Calculated properties

Compound; System; Functional; Remark; EB(Hf 4f7/2) (adsorbate-free surface E_vac = 0, calibrated to one experimental line) [eV]
pristine monoclinic HfO₂(1̄11); "surface Hf atom (bonded to 6 O, and to N of the adsorbate; 0.9 Å below the adsorbate-free surface's top heavy atom) beside reacted SiH2(NHtBu)2 (split into C4H12NSi (on Hf and O) and C4H10N (on Hf)), areal coverage of 0.76 per square nanometer"; r2SCAN ΔSCF on r2SCAN+rVV10 geometries; "its lab check passed, but had no case like this; its calibration, in a metal, may not carry over; other products may be lower; less sure for a transition metal in a compound"; 21.84